{"compound": "attack of aqueous F⁻, accompanied by NH4⁺, on SiGe (modeled by the SiH3-GeH3 cluster) with rupture of the Si–Ge bond", "system": "3 extra explicit H2O, [preassociated etchant] = 1 M, associative mechanism", "method": "ωB97M-V/SMD//B3LYP-D4", "remark": "this method missed its lab check; the change with temperature is unreliable; ωB97M-V's barriers for Ge and SiGe are far above those from measured etch rates", "Gibbs energy barrier at 80 °C (largest rise from the reactants or any minimum reached first) [kJ/mol]": 82.7, "log10 of the Eyring rate per bond in s⁻¹ (80 °C, 1 mol/L of preassociated etchant)": 0.6}
{"compound": "the aqueous cleavage of the Si-Si bond of SiH2(OH)-SiH3 (a cluster model of silicon) by OH⁻ with N(CH3)4⁺", "system": "3 further explicit waters, etchant at 1 mol/L, its parts already together, associative path", "method": "ωB97M-V/SMD//B3LYP-D4", "remark": "this method missed its lab check; the change with temperature is unreliable", "Gibbs energy barrier at 80 °C (largest rise from the reactants or any minimum reached first) [kJ/mol]": 54.7, "log10 of the Eyring rate per bond in s⁻¹ (80 °C, 1 mol/L of preassociated etchant)": 4.8}
{"compound": "the aqueous cleavage of the Si-N bond of SiF3-NHSiF3 (a cluster model of silicon nitride) by water", "system": "3 further explicit waters, in pure water, associative path", "method": "ωB97M-V/SMD//B3LYP-D4", "remark": "this method missed its lab check; the change with temperature is unreliable; ωB97M-V's Si-N barriers are far below those from measured etch rates", "Gibbs energy barrier at 80 °C (largest rise from the reactants or any minimum reached first) [kJ/mol]": 35.4, "log10 of the Eyring rate per bond in s⁻¹ (80 °C, in pure water)": 7.6, "Gibbs energy barrier at 160 °C (largest rise from the reactants or any minimum reached first) [kJ/mol]": 41.2, "log10 of the Eyring rate per bond in s⁻¹ (160 °C, in pure water)": 8.0}
{"compound": "reaction of HF and H3O⁺ with Ge(GeH3)2(OH)-GeH3 in water breaking the Ge-Ge bond (cluster model of Ge)", "system": "3 extra explicit H2O, [preassociated etchant] = 1 M, associative mechanism", "method": "ωB97M-V/SMD//B3LYP-D4", "remark": "this method missed its lab check; the change with temperature is unreliable; ωB97M-V's barriers for Ge and SiGe are far above those from measured etch rates", "Gibbs energy barrier at 80 °C (largest rise from the reactants or any minimum reached first) [kJ/mol]": 155.7, "log10 of the Eyring rate per bond in s⁻¹ (80 °C, 1 mol/L of preassociated etchant)": -10.2}
{"compound": "F⁻ attack, with NH4⁺, on the Si-Si bond of SiH(OH)-Si in water, at an edge site of a ten-atom Si cluster capped with H that models a Si(100) surface", "system": "3 extra explicit H2O, [preassociated etchant] = 1 M, associative mechanism", "method": "ωB97M-V/SMD//B3LYP-D4", "remark": "this method missed its lab check; the change with temperature is unreliable; B3LYP-D4 and ωB97M-V disagree, so the saddle may be misplaced", "Gibbs energy barrier at 80 °C (largest rise from the reactants or any minimum reached first) [kJ/mol]": 53.3, "log10 of the Eyring rate per bond in s⁻¹ (80 °C, 1 mol/L of preassociated etchant)": 5.0}
{"compound": "aqueous cleavage of the Ge-N bond of Ge(OH)3-NHGeH3 (a cluster model of germanium oxynitride) by water", "system": "associative route in pure H₂O, 3 explicit waters in addition to the reactants", "method": "ωB97M-V/SMD//B3LYP-D4", "remark": "this method missed its lab check; the change with temperature is unreliable", "Gibbs energy barrier at 80 °C (largest rise from the reactants or any minimum reached first) [kJ/mol]": 64.6, "log10 of the Eyring rate per bond in s⁻¹ (80 °C, in pure water)": 3.3, "Gibbs energy barrier at 160 °C (largest rise from the reactants or any minimum reached first) [kJ/mol]": 80.2, "log10 of the Eyring rate per bond in s⁻¹ (160 °C, in pure water)": 3.3}
{"compound": "HCl-mediated oxidation of the Ge-H linkage of cluster GeH2(GeH3)-H (Ge model) by H2O2 in H2O", "system": "1 mol dm⁻³ preassociated etchant, 3 further water molecules treated explicitly, oxidation in one elementary step", "method": "ωB97M-V/SMD//B3LYP-D4", "remark": "this method missed its lab check; the change with temperature is unreliable; B3LYP-D4 and ωB97M-V disagree, so the saddle may be misplaced; probably too high, as this functional overestimates saddles with a long O-O bond; ωB97M-V's barriers for Ge and SiGe are far above those from measured etch rates", "Gibbs energy barrier at 80 °C (largest rise from the reactants or any minimum reached first) [kJ/mol]": 137.8, "log10 of the Eyring rate per bond in s⁻¹ (80 °C, 1 mol/L of preassociated etchant)": -7.5}
{"compound": "the aqueous cleavage of the Si-O bond of SiH2(GeH3)-OH (a cluster model of SiGe) by water", "system": "3 further explicit waters, in pure water, associative path", "method": "ωB97M-V/SMD//B3LYP-D4", "remark": "this method missed its lab check; the change with temperature is unreliable", "Gibbs energy barrier at 80 °C (largest rise from the reactants or any minimum reached first) [kJ/mol]": 102.7, "log10 of the Eyring rate per bond in s⁻¹ (80 °C, in pure water)": -2.3, "Gibbs energy barrier at 160 °C (largest rise from the reactants or any minimum reached first) [kJ/mol]": 116.1, "log10 of the Eyring rate per bond in s⁻¹ (160 °C, in pure water)": -1.0}
{"compound": "acid attack by aqueous H3O⁺ on the silicon nitride model cluster SiF3-NHSiH3 with hydrolysis of its Si–N bond", "system": "etchant at 1 mol/L, no additional explicit waters, associative path", "method": "ωB97M-V/SMD//B3LYP-D4", "remark": "this method missed its lab check; the change with temperature is unreliable; with so few waters the barrier may be far off; ωB97M-V's Si-N barriers are far below those from measured etch rates", "Gibbs energy barrier at 80 °C (largest rise from the reactants or any minimum reached first) [kJ/mol]": 90.3, "log10 of the Eyring rate per bond in s⁻¹ (80 °C, 1 mol/L of etchant)": -0.5, "Gibbs energy barrier at 160 °C (largest rise from the reactants or any minimum reached first) [kJ/mol]": 93.1, "log10 of the Eyring rate per bond in s⁻¹ (160 °C, 1 mol/L of etchant)": 1.7}
{"compound": "the aqueous cleavage of the Si-O bond of Si(OH)3-OB(OH)3⁻ (a cluster model of borosilicate glass) by F⁻ with NH4⁺", "system": "3 further explicit waters, etchant at 1 mol/L, its parts already together, associative path", "method": "ωB97M-V/SMD//B3LYP-D4", "remark": "this method missed its lab check; the change with temperature is unreliable", "Gibbs energy barrier at 80 °C (largest rise from the reactants or any minimum reached first) [kJ/mol]": 56.6, "log10 of the Eyring rate per bond in s⁻¹ (80 °C, 1 mol/L of preassociated etchant)": 4.5}
{"compound": "aqueous oxidation of the Ge-Ge bond of Ge(OGeH3)(GeH3)2-GeH3 (a cluster model of germanium under its native oxide) by HO2⁻", "system": "3 additional explicit water molecules, 1 M etchant, stepwise oxidation", "method": "ωB97M-V/SMD//B3LYP-D4", "remark": "this method missed its lab check; the change with temperature is unreliable; ωB97M-V's barriers for Ge and SiGe are far above those from measured etch rates", "Gibbs energy barrier at 80 °C (largest rise from the reactants or any minimum reached first) [kJ/mol]": 90.4, "log10 of the Eyring rate per bond in s⁻¹ (80 °C, 1 mol/L of etchant)": -0.5}
{"compound": "Ge-Ge bond oxidation of GeH(GeH3)(OH)-GeH3 (germanium cluster model) by H2O2 with NH3 in aqueous solution", "system": "1 mol dm⁻³ preassociated etchant, 3 further water molecules treated explicitly, oxidation in one elementary step", "method": "ωB97M-V/SMD//B3LYP-D4", "remark": "this method missed its lab check; the change with temperature is unreliable; ωB97M-V's barriers for Ge and SiGe are far above those from measured etch rates", "Gibbs energy barrier at 80 °C (largest rise from the reactants or any minimum reached first) [kJ/mol]": 124.7, "log10 of the Eyring rate per bond in s⁻¹ (80 °C, 1 mol/L of preassociated etchant)": -5.6}
{"compound": "joint attack of aqueous H3PO4 and H3O⁺ on cluster-modeled low-k organosilicate (Si(CH3)(OH)2-OSiH3) with Si-O bond rupture", "system": "3 extra explicit H2O, [preassociated etchant] = 1 M, associative mechanism", "method": "ωB97M-V/SMD//B3LYP-D4", "remark": "this method missed its lab check; the change with temperature is unreliable", "Gibbs energy barrier at 80 °C (largest rise from the reactants or any minimum reached first) [kJ/mol]": 95.8, "log10 of the Eyring rate per bond in s⁻¹ (80 °C, 1 mol/L of preassociated etchant)": -1.3, "log10 of the Eyring rate per bond in s⁻¹ (160 °C, 1 mol/L of preassociated etchant)": -0.8}
{"compound": "reaction of H3O⁺(aq) with the ZnTe model cluster Zn(OH)(H2O)2-TeH that hydrolyzes the Zn–Te bond", "system": "3 additional explicit water molecules, 1 M etchant, hydrolysis", "method": "ωB97M-V/SMD//B3LYP-D4", "remark": "this method missed its lab check; the change with temperature is unreliable; the metal has fewer neighbors than in many solids, so may react far more easily than its film; the metal may hold too few waters; ωB97M-V's barriers on metals are below measured ones", "Gibbs energy barrier at 80 °C (largest rise from the reactants or any minimum reached first) [kJ/mol]": 40.0, "log10 of the Eyring rate per bond in s⁻¹ (80 °C, 1 mol/L of etchant)": 7.0, "Gibbs energy barrier at 160 °C (largest rise from the reactants or any minimum reached first) [kJ/mol]": 39.4, "log10 of the Eyring rate per bond in s⁻¹ (160 °C, 1 mol/L of etchant)": 8.2}
{"compound": "the aqueous cleavage of the Si-Si bond of SiF3-Si(SiH3)2GeH3 (a cluster model of SiGe) by HF2⁻", "system": "3 further explicit waters, etchant at 1 mol/L, associative path", "method": "ωB97M-V/SMD//B3LYP-D4", "remark": "this method missed its lab check; the change with temperature is unreliable", "Gibbs energy barrier at 80 °C (largest rise from the reactants or any minimum reached first) [kJ/mol]": 31.8, "log10 of the Eyring rate per bond in s⁻¹ (80 °C, 1 mol/L of etchant)": 8.2}
{"compound": "oxidation by H2O2 in the presence of F⁻ in water of the Si-C bond of Si(OH)F2-CH2SiH3, a molecular model of SiC or SiCO", "system": "stepwise oxidation mechanism, with 3 additional explicit waters, etchant as a preformed complex at 1 M", "method": "ωB97M-V/SMD//B3LYP-D4", "remark": "this method missed its lab check; the change with temperature is unreliable; probably too high, as this functional overestimates saddles with a long O-O bond", "Gibbs energy barrier at 80 °C (largest rise from the reactants or any minimum reached first) [kJ/mol]": 130.9, "log10 of the Eyring rate per bond in s⁻¹ (80 °C, 1 mol/L of preassociated etchant)": -6.5}
{"compound": "the aqueous cleavage of the W-O bond of WO2(OH)-OWO2OH (a cluster model of WO3) by HF2⁻", "system": "6 further explicit waters, etchant at 1 mol/L, a path on which the metal first binds the new group", "method": "ωB97M-V/SMD//B3LYP-D4", "remark": "this method missed its lab check; the change with temperature is unreliable; the metal has fewer neighbors than in many solids, so may react far more easily than its film; the metal may hold too few waters; ωB97M-V's barriers on metals are below measured ones; forms with a further bridge, which can be much lower, were left out", "Gibbs energy barrier at 80 °C (largest rise from the reactants or any minimum reached first) [kJ/mol]": 48.3, "log10 of the Eyring rate per bond in s⁻¹ (80 °C, 1 mol/L of etchant)": 5.7}
{"compound": "aqueous-phase Si–O bond cleavage by H2O, aided by NH3, in the SiO_xN_y model cluster Si(NH2)2(OH)-OSiH3", "system": "microsolvated by 3 extra waters, 1 mol/L etchant, associative route", "method": "ωB97M-V/SMD//B3LYP-D4", "remark": "this method missed its lab check; the change with temperature is unreliable; probably overstates the barrier, as another protonated group would leave first", "Gibbs energy barrier at 80 °C (largest rise from the reactants or any minimum reached first) [kJ/mol]": 75.5, "log10 of the Eyring rate per bond in s⁻¹ (80 °C, 1 mol/L of etchant)": 1.7}
{"compound": "hydrolytic Si–O bond scission by water alone in aqueous SiF3-OTi(OH)3 (a molecular model of titanium silicate)", "system": "associative route in pure H₂O, 3 explicit waters in addition to the reactants", "method": "ωB97M-V/SMD//B3LYP-D4", "remark": "this method missed its lab check; the change with temperature is unreliable; the vibrations don't confirm a saddle; the metal has fewer neighbors than in many solids, so may react far more easily than its film; the metal may hold too few waters; forms with a further bridge, which can be much lower, were left out", "Gibbs energy barrier at 80 °C (largest rise from the reactants or any minimum reached first) [kJ/mol]": 50.3, "log10 of the Eyring rate per bond in s⁻¹ (80 °C, in pure water)": 5.4, "Gibbs energy barrier at 160 °C (largest rise from the reactants or any minimum reached first) [kJ/mol]": 63.3, "log10 of the Eyring rate per bond in s⁻¹ (160 °C, in pure water)": 5.3}
{"compound": "reaction of H3O⁺(aq) with the Y2O3 model cluster Y(OH)2(H2O)-OY(OH)2(H2O) that hydrolyzes the Y–O bond", "system": "3 additional explicit water molecules, 1 M etchant, hydrolysis", "method": "ωB97M-V/SMD//B3LYP-D4", "remark": "this method missed its lab check; the change with temperature is unreliable; the metal has fewer neighbors than in many solids, so may react far more easily than its film; the metal may hold too few waters; ωB97M-V's barriers on metals are below measured ones; forms with a further bridge, which can be much lower, were left out", "Gibbs energy barrier at 80 °C (largest rise from the reactants or any minimum reached first) [kJ/mol]": 46.3, "log10 of the Eyring rate per bond in s⁻¹ (80 °C, 1 mol/L of etchant)": 6.0, "Gibbs energy barrier at 160 °C (largest rise from the reactants or any minimum reached first) [kJ/mol]": 49.2, "log10 of the Eyring rate per bond in s⁻¹ (160 °C, 1 mol/L of etchant)": 7.0}
{"compound": "aqueous Si-C bond breaking with water as the reactant (Si(OH)3-CH2Si(OH)3 cluster for SiC or SiCO)", "system": "associative route in pure H₂O, 3 explicit waters in addition to the reactants", "method": "ωB97M-V/SMD//B3LYP-D4", "remark": "this method missed its lab check; the change with temperature is unreliable", "Gibbs energy barrier at 80 °C (largest rise from the reactants or any minimum reached first) [kJ/mol]": 182.8, "log10 of the Eyring rate per bond in s⁻¹ (80 °C, in pure water)": -14.2, "Gibbs energy barrier at 160 °C (largest rise from the reactants or any minimum reached first) [kJ/mol]": 198.9, "log10 of the Eyring rate per bond in s⁻¹ (160 °C, in pure water)": -11.0}
{"compound": "cleavage of the Ga–O bond by H3PO4 in water for the Ga(OH)2(H2O)-OGa(OH)2(H2O) cluster model of Ga2O3", "system": "3 additional explicit water molecules, 1 M etchant, pathway in which the metal first binds the incoming group", "method": "ωB97M-V/SMD//B3LYP-D4", "remark": "this method missed its lab check; the change with temperature is unreliable; the metal has fewer neighbors than in many solids, so may react far more easily than its film; the metal may hold too few waters; ωB97M-V's barriers on metals are below measured ones; forms with a further bridge, which can be much lower, were left out", "Gibbs energy barrier at 80 °C (largest rise from the reactants or any minimum reached first) [kJ/mol]": 28.9, "log10 of the Eyring rate per bond in s⁻¹ (80 °C, 1 mol/L of etchant)": 8.6, "Gibbs energy barrier at 160 °C (largest rise from the reactants or any minimum reached first) [kJ/mol]": 29.7, "log10 of the Eyring rate per bond in s⁻¹ (160 °C, 1 mol/L of etchant)": 9.4}
{"compound": "the aqueous cleavage of the Y-O bond of YF2(H2O)-OY(OH)2(H2O) (a cluster model of Y2O3) by H3PO4", "system": "3 further explicit waters, etchant at 1 mol/L, a path on which the metal first binds the new group", "method": "ωB97M-V/SMD//B3LYP-D4", "remark": "this method missed its lab check; the change with temperature is unreliable; rough, as its top isn't a saddle; the metal has fewer neighbors than in many solids, so may react far more easily than its film; the metal may hold too few waters; ωB97M-V's barriers on metals are below measured ones; forms with a further bridge, which can be much lower, were left out", "Gibbs energy barrier at 80 °C (largest rise from the reactants or any minimum reached first) [kJ/mol]": 44.8, "log10 of the Eyring rate per bond in s⁻¹ (80 °C, 1 mol/L of etchant)": 6.2, "Gibbs energy barrier at 160 °C (largest rise from the reactants or any minimum reached first) [kJ/mol]": 49.1, "log10 of the Eyring rate per bond in s⁻¹ (160 °C, 1 mol/L of etchant)": 7.0}
{"compound": "Si–O bond-breaking reaction between the F⁻ ion and Si(OH)3-OH under aqueous conditions", "system": "1 further explicit water, etchant at 1 mol/L, associative path", "method": "ωB97M-V/SMD//B3LYP-D4", "remark": "this method missed its lab check; the change with temperature is unreliable; with so few waters the barrier may be far off", "Gibbs energy barrier at 80 °C (largest rise from the reactants or any minimum reached first) [kJ/mol]": 57.8, "log10 of the Eyring rate per bond in s⁻¹ (80 °C, 1 mol/L of etchant)": 4.3}
{"compound": "aqueous hydrolysis of the silicon–nitrogen bond by H2O in silicon nitride modeled as the SiF3-N(SiH3)2 cluster", "system": "microsolvated with 1 extra H2O, in neat H2O, associative (via adduct)", "method": "ωB97M-V/SMD//B3LYP-D4", "remark": "this method missed its lab check; the change with temperature is unreliable; ωB97M-V's Si-N barriers are far below those from measured etch rates", "Gibbs energy barrier at 80 °C (largest rise from the reactants or any minimum reached first) [kJ/mol]": 71.8, "log10 of the Eyring rate per bond in s⁻¹ (80 °C, in pure water)": 2.2, "Gibbs energy barrier at 160 °C (largest rise from the reactants or any minimum reached first) [kJ/mol]": 86.0, "log10 of the Eyring rate per bond in s⁻¹ (160 °C, in pure water)": 2.6}
{"compound": "aqueous cleavage of the B-O bond of B(OH)F-OSi(OH)3 (a cluster model of borosilicate glass) by two HF", "system": "3 extra explicit H2O, [preassociated etchant] = 1 M, associative mechanism", "method": "ωB97M-V/SMD//B3LYP-D4", "remark": "this method missed its lab check; the change with temperature is unreliable; rough, as its top isn't a saddle; a lower path may exist", "Gibbs energy barrier at 80 °C (largest rise from the reactants or any minimum reached first) [kJ/mol]": 49.8, "log10 of the Eyring rate per bond in s⁻¹ (80 °C, 1 mol/L of preassociated etchant)": 5.5}
{"compound": "the aqueous cleavage of the Si-O bond of Si(OH)3-OSi(NH2)3 (a cluster model of silicon oxynitride) by H3PO4", "system": "3 further explicit waters, etchant at 1 mol/L, associative path", "method": "ωB97M-V/SMD//B3LYP-D4", "remark": "this method missed its lab check; the change with temperature is unreliable", "Gibbs energy barrier at 80 °C (largest rise from the reactants or any minimum reached first) [kJ/mol]": 67.4, "log10 of the Eyring rate per bond in s⁻¹ (80 °C, 1 mol/L of etchant)": 2.9, "Gibbs energy barrier at 160 °C (largest rise from the reactants or any minimum reached first) [kJ/mol]": 74.4, "log10 of the Eyring rate per bond in s⁻¹ (160 °C, 1 mol/L of etchant)": 4.0}
{"compound": "aqueous Si-Si bond oxidation by H2O2 with added HF in the SiH2(OH)-SiH3 cluster used to model silicon", "system": "stepwise oxidation mechanism, with 3 additional explicit waters, etchant as a preformed complex at 1 M", "method": "ωB97M-V/SMD//B3LYP-D4", "remark": "this method missed its lab check; the change with temperature is unreliable", "Gibbs energy barrier at 80 °C (largest rise from the reactants or any minimum reached first) [kJ/mol]": 109.8, "log10 of the Eyring rate per bond in s⁻¹ (80 °C, 1 mol/L of preassociated etchant)": -3.4}
{"compound": "oxidation of the Si–Ge linkage in the SiGe model compound Si(OH)3–Ge(SiH3)3 with AcOOH in H2O", "system": "3 additional explicit water molecules, 1 M etchant, stepwise oxidation", "method": "ωB97M-V/SMD//B3LYP-D4", "remark": "this method missed its lab check; the change with temperature is unreliable; ωB97M-V's barriers for Ge and SiGe are far above those from measured etch rates", "Gibbs energy barrier at 80 °C (largest rise from the reactants or any minimum reached first) [kJ/mol]": 86.6, "log10 of the Eyring rate per bond in s⁻¹ (80 °C, 1 mol/L of etchant)": 0.1}
{"compound": "aqueous-phase HF attack cleaving the Zr–N linkage of the Zr(OH)3-NHZr(OH)3 cluster representing an oxidized zirconium nitride surface", "system": "3 additional explicit water molecules, 1 M etchant, pathway in which the metal first binds the incoming group", "method": "ωB97M-V/SMD//B3LYP-D4", "remark": "this method missed its lab check; the change with temperature is unreliable; the metal has fewer neighbors than in many solids, so may react far more easily than its film; the metal may hold too few waters; ωB97M-V's barriers on metals are below measured ones; forms with a further bridge, which can be much lower, were left out", "Gibbs energy barrier at 80 °C (largest rise from the reactants or any minimum reached first) [kJ/mol]": 57.2, "log10 of the Eyring rate per bond in s⁻¹ (80 °C, 1 mol/L of etchant)": 4.4}
{"compound": "splitting of the silicon model compound SiH2F-SiH3 at the Si-Si bond by the OH⁻ anion in water", "system": "microsolvated by 3 extra waters, 1 mol/L etchant, associative route", "method": "ωB97M-V/SMD//B3LYP-D4", "remark": "this method missed its lab check; the change with temperature is unreliable; rough, as its top isn't a saddle", "Gibbs energy barrier at 80 °C (largest rise from the reactants or any minimum reached first) [kJ/mol]": 40.6, "log10 of the Eyring rate per bond in s⁻¹ (80 °C, 1 mol/L of etchant)": 6.9}
{"compound": "Ge–Si bond cleavage in GeH(SiH3)F-SiH3 (a cluster model of SiGe) by OH⁻ in aqueous solution", "system": "microsolvated by 3 extra waters, 1 mol/L etchant, associative route", "method": "ωB97M-V/SMD//B3LYP-D4", "remark": "this method missed its lab check; the change with temperature is unreliable; ωB97M-V's barriers for Ge and SiGe are far above those from measured etch rates", "Gibbs energy barrier at 80 °C (largest rise from the reactants or any minimum reached first) [kJ/mol]": 110.3, "log10 of the Eyring rate per bond in s⁻¹ (80 °C, 1 mol/L of etchant)": -3.4}